Simulation summary

At the r2SCAN+U level, NiTeO4 (space group P21/c) shows a MFP above which phonons contribute half of κL at 300 K from the Boltzmann transport equation with r²SCAN+U of 56.2 nm and a 4-phonon to total scattering rate ratio τ_4ph⁻¹/τ_tot⁻¹ for heat-carrying modes (phonon BTE, r2SCAN+U, 300 K) of 4.2 %.
At the r2SCAN+U level, orthorhombic Cu2NiO6Te (space group I212121, orthorhombic) shows a MFP above which phonons contribute half of κL at 300 K from the Boltzmann transport equation with r²SCAN+U of 11.3 nm, a 4-phonon to total scattering rate ratio τ_4ph⁻¹/τ_tot⁻¹ for heat-carrying modes (phonon BTE, r2SCAN+U, 300 K) of 20.7 % and a Δκ_lat/κ_lat on full isotopic enrichment of every element (r2SCAN+U, 300 K) of 0.1 %.
At the r2SCAN+U level, Cu6TiO8 (space group I422) shows a MFP above which phonons contribute half of κL at 300 K from the Boltzmann transport equation with r²SCAN+U of 39.6 nm and a 4-phonon to total scattering rate ratio τ_4ph⁻¹/τ_tot⁻¹ for heat-carrying modes (phonon BTE, r2SCAN+U, 300 K) of 5.1 %.
At the r2SCAN+U level, FeVMoO7 (space group P-1) shows a MFP above which phonons contribute half of κL at 300 K from the Boltzmann transport equation with r²SCAN+U of 1.8 nm and a 4-phonon to total scattering rate ratio τ_4ph⁻¹/τ_tot⁻¹ for heat-carrying modes (phonon BTE, r2SCAN+U, 300 K) of 36.1 %.
According to r2SCAN+U, double perovskite Ba2MnMoO6 (space group Fm-3m, cubic) has a MFP above which phonons contribute half of κL at 300 K from the Boltzmann transport equation with r²SCAN+U of 9.0 nm and a 4-phonon to total scattering rate ratio τ_4ph⁻¹/τ_tot⁻¹ for heat-carrying modes (phonon BTE, r2SCAN+U, 300 K) of 14.4 %.
According to r2SCAN+U, Mn3O4 (space group I41/amd) has a MFP above which phonons contribute half of κL at 300 K from the Boltzmann transport equation with r²SCAN+U of 59.2 nm, a 4-phonon to total scattering rate ratio τ_4ph⁻¹/τ_tot⁻¹ for heat-carrying modes (phonon BTE, r2SCAN+U, 300 K) of 5.0 % and a Δκ_lat/κ_lat on full isotopic enrichment of every element (r2SCAN+U, 300 K) of 0.1 %.
According to r2SCAN+U, monoclinic La4Cu3MoO12 (lanthanum copper molybdenum oxide) (space group P21/m, monoclinic) has a MFP above which phonons contribute half of κL at 300 K from the Boltzmann transport equation with r²SCAN+U of 20.5 nm and a 4-phonon to total scattering rate ratio τ_4ph⁻¹/τ_tot⁻¹ for heat-carrying modes (phonon BTE, r2SCAN+U, 300 K) of 19.1 %.
According to r2SCAN+U, A-site-ordered perovskite Cu3O12Sn4Sr has a MFP above which phonons contribute half of κL at 300 K from the Boltzmann transport equation with r²SCAN+U of 74.6 nm and a 4-phonon to total scattering rate ratio τ_4ph⁻¹/τ_tot⁻¹ for heat-carrying modes (phonon BTE, r2SCAN+U, 300 K) of 5.0 %.
According to r2SCAN+U, rhombohedral Y3VO6 (yttrium vanadium oxide) (space group R-3, rhombohedral) has a MFP above which phonons contribute half of κL at 300 K from the Boltzmann transport equation with r²SCAN+U of 24.3 nm and a Γ_4ph/Γ_total of heat-carrying phonons (r²SCAN+U, T = 300 K) of 2.62 %.
At the r2SCAN+U level, monoclinic Ba6Y2Fe4O15 (barium yttrium iron oxide) (space group P2/c, monoclinic) shows a MFP above which phonons contribute half of κL at 300 K from the Boltzmann transport equation with r²SCAN+U of 21.1 nm and a 4-phonon to total scattering rate ratio τ_4ph⁻¹/τ_tot⁻¹ for heat-carrying modes (phonon BTE, r2SCAN+U, 300 K) of 12.8 %.
According to r2SCAN+U, Sr2CoTeO6 (space group P21/c) has a MFP above which phonons contribute half of κL at 300 K from the Boltzmann transport equation with r²SCAN+U of 12.3 nm, a 4-phonon to total scattering rate ratio τ_4ph⁻¹/τ_tot⁻¹ for heat-carrying modes (phonon BTE, r2SCAN+U, 300 K) of 13.9 % and a Δκ_lat/κ_lat on full isotopic enrichment of every element (r2SCAN+U, 300 K) of 0.24 %.
According to r2SCAN+U, tetragonal MnSn2O6 (manganese tin oxide) (space group P42/mnm, tetragonal) has a MFP above which phonons contribute half of κL at 300 K from the Boltzmann transport equation with r²SCAN+U of 108.8 nm and a 4-phonon to total scattering rate ratio τ_4ph⁻¹/τ_tot⁻¹ for heat-carrying modes (phonon BTE, r2SCAN+U, 300 K) of 3.2 %.
According to r2SCAN+U, Cu7V6O19 (space group P-1) has a MFP above which phonons contribute half of κL at 300 K from the Boltzmann transport equation with r²SCAN+U of 31.0 nm and a 4-phonon to total scattering rate ratio τ_4ph⁻¹/τ_tot⁻¹ for heat-carrying modes (phonon BTE, r2SCAN+U, 300 K) of 12.9 %.
At the r2SCAN+U level, AgV2O6 (space group P-1) shows a MFP above which phonons contribute half of κL at 300 K from the Boltzmann transport equation with r²SCAN+U of 10.5 nm and a 4-phonon to total scattering rate ratio τ_4ph⁻¹/τ_tot⁻¹ for heat-carrying modes (phonon BTE, r2SCAN+U, 300 K) of 6.9 %.
At the r2SCAN+U level, monoclinic Li5Cu2Fe5O12 (lithium copper iron oxide) (space group C2, monoclinic) shows a MFP above which phonons contribute half of κL at 300 K from the Boltzmann transport equation with r²SCAN+U of 47.4 nm and a 4-phonon to total scattering rate ratio τ_4ph⁻¹/τ_tot⁻¹ for heat-carrying modes (phonon BTE, r2SCAN+U, 300 K) of 9.6 %.
At the r2SCAN+U level, ZnV2O4 (space group I41/a) shows a MFP above which phonons contribute half of κL at 300 K from the Boltzmann transport equation with r²SCAN+U of 161.4 nm and a 4-phonon to total scattering rate ratio τ_4ph⁻¹/τ_tot⁻¹ for heat-carrying modes (phonon BTE, r2SCAN+U, 300 K) of 5.0 %.